Calculated properties

Compound & Symmetry & Method & Remark & Net magnetic moment [μB per atom] \\
\hline
Cd15 Ni1 O16 & Im-3m & hybrid DFT (HSE06) & the magnetic order is undecided & 0.06 \\